Computed values

GaSe multilayer of 4 layers with stacking sequence AbbA, CaaC, AbbA, BccB, bottom-up stacking notation, uppercase anions
functional: optB86b-vdW
remark: not checked against measurements; sensitive to the choice of valence shells
separation of the closest atomic planes of layers 1 and 2 (numbered bottom to top): 3.214 angstrom
separation of the closest atomic planes of layers 2 and 3 (numbered bottom to top): 3.210 angstrom
separation of the closest atomic planes of layers 3 and 4 (numbered bottom to top): 3.213 angstrom